Computed values

We ran r2SCAN meta-GGA on trigonal Zr$_{3}$RuOs$_{2}$ (P$\bar{3}$m1) and found that its phonon-limited resistivity at 300 K along the best direction in r2SCAN is 4.75 μΩ cm, its ratio of the highest to the lowest resistivity by direction in r2SCAN is 1.01, its phonon-limited resistivity at 77 K by Ziman's formula in r2SCAN is 0.61 μΩ cm, its rise of the phonon-limited resistivity with temperature at 300 K in r2SCAN is 0.372 % per K, its Drude lifetime of the electrons at 300 K is 44.1 fs and its plasma energy in r2SCAN is 4.82 eV.
We ran r2SCAN meta-GGA on hexagonal ScNbB$_{4}$ (P6/mmm) and found that its phonon-limited resistivity at 300 K along the best direction in r2SCAN is 7.08 μΩ cm, its ratio of the highest to the lowest resistivity by direction in r2SCAN is 1.74, its phonon-limited resistivity at 77 K by Ziman's formula is 0.37 μΩ cm, its rise of the phonon-limited resistivity with temperature at 300 K in r2SCAN is 0.526 % per K, its Drude lifetime of the electrons at 300 K in r2SCAN is 30.2 fs and its plasma energy in r2SCAN is 4.43 eV.
When tetragonal HfPd$_{2}$Ag$_{3}$ (P4/mmm) is calculated with r2SCAN meta-GGA, the phonon-limited resistivity at 300 K along the best direction in r2SCAN is 11.80 μΩ cm, the ratio of the highest to the lowest resistivity by direction in r2SCAN is 2.53, the phonon-limited resistivity at 77 K by Ziman's formula in r2SCAN is 2.88 μΩ cm, the rise of the phonon-limited resistivity with temperature at 300 K in r2SCAN is 0.348 % per K, the Drude lifetime of the electrons at 300 K in r2SCAN is 21.9 fs and the plasma energy in r2SCAN is 3.89 eV.
We ran r2SCAN meta-GGA on monoclinic Ti$_{8}$C$_{4}$Bi (C2/m) and found that its phonon-limited resistivity at 300 K along the best direction in r2SCAN is 29.21 μΩ cm.